Simulation summary

At the DFT-PBE level, ordered Na0.75Li0.25I (space group Pm-3m) (remark: doubtful: the cell and its end members may not have kept one structure) shows an energy of mixing from NaI and LiI in the Fm-3m structure of 16.80 meV/atom.